Calculated properties

HgRb₂GeSe₄ (100) surface (space group No. 82), t_film = 15.5 Å | hybrid DFT (HSE06) | mean NN distance: 2.659 Å | film thickness (nucleus to nucleus): 14.64 Å | smallest interatomic separation: 2.278 Å
PtRuP (110) surface (space group No. 216), t_film = 7.8 Å | DFT (r2SCAN) | mean NN distance: 2.344 Å | film thickness (nucleus to nucleus): 5.887 Å | smallest interatomic separation: 2.276 Å
ordered In₀.₅Ga₀.₅P (112̄0) surface (space group No. 166), t_film = 4.0 Å | hybrid DFT (HSE06) | mean NN distance: 2.296 Å | film thickness (nucleus to nucleus): 2.892 Å | smallest interatomic separation: 2.195 Å
HfAuAl (space group P-6m2), (11-20) surface, 4.4 Å film | DFT (r2SCAN) | mean NN distance: 2.748 Å | film thickness (nucleus to nucleus): 2.726 Å | smallest interatomic separation: 2.698 Å
MgLa2NbO6 (space group R-3), (11-20) surface, 8.6 Å film | DFT (r2SCAN) | mean NN distance: 2.054 Å | film thickness (nucleus to nucleus): 7.828 Å | smallest interatomic separation: 1.890 Å
PtRhW (110) surface (space group No. 107), t_film = 11.7 Å | DFT (r2SCAN) | mean NN distance: 2.638 Å | film thickness (nucleus to nucleus): 9.771 Å | smallest interatomic separation: 2.541 Å
Co₂Fe₇ (101̄0) surface (space group No. 164), t_film = 6.9 Å | DFT (PBEsol) | mean NN distance: 2.344 Å | film thickness (nucleus to nucleus): 5.620 Å | smallest interatomic separation: 2.261 Å
HgTi (101) surface (space group No. 123), t_film = 14.4 Å | DFT (r2SCAN) | mean NN distance: 2.880 Å | film thickness (nucleus to nucleus): 12.37 Å | smallest interatomic separation: 2.782 Å
RhTiCoSe₄ (010) surface (space group No. 8), t_film = 7.0 Å | DFT (r2SCAN) | mean NN distance: 2.405 Å | film thickness (nucleus to nucleus): 5.981 Å | smallest interatomic separation: 2.370 Å
AgTi₃Te₆ (112̄0) surface (space group No. 148), t_film = 9.8 Å | DFT (PBEsol) | mean NN distance: 2.690 Å | film thickness (nucleus to nucleus): 9.182 Å | smallest interatomic separation: 2.588 Å
Ni₃Sb (100) surface (space group No. 139), t_film = 7.3 Å | DFT (r2SCAN) | mean NN distance: 2.505 Å | film thickness (nucleus to nucleus): 5.782 Å | smallest interatomic separation: 2.466 Å
Sn₇In₂ (0001) surface (space group No. 162), t_film = 8.6 Å | DFT (PBEsol) | mean NN distance: 3.235 Å | film thickness (nucleus to nucleus): 5.244 Å | smallest interatomic separation: 3.234 Å
PdNi4Cu4 (space group I4/mmm), (110) surface, 10.7 Å film | DFT (r2SCAN) | mean NN distance: 2.438 Å | film thickness (nucleus to nucleus): 9.102 Å | smallest interatomic separation: 2.374 Å
ordered W₀.₇₅Mo₀.₂₅ (100) surface (space group No. 129), t_film = 6.3 Å | DFT (r2SCAN) | mean NN distance: 2.589 Å | film thickness (nucleus to nucleus): 4.468 Å | smallest interatomic separation: 2.567 Å
PdRa₂O₃ (001) surface (space group No. 71), t_film = 6.7 Å | hybrid DFT (HSE06) | mean NN distance: 2.306 Å | film thickness (nucleus to nucleus): 4.082 Å | smallest interatomic separation: 2.041 Å
CdIn4As4Se (space group R3m), (11-20) surface, 4.3 Å film | hybrid DFT (HSE06) | mean NN distance: 2.578 Å | film thickness (nucleus to nucleus): 2.772 Å | smallest interatomic separation: 2.577 Å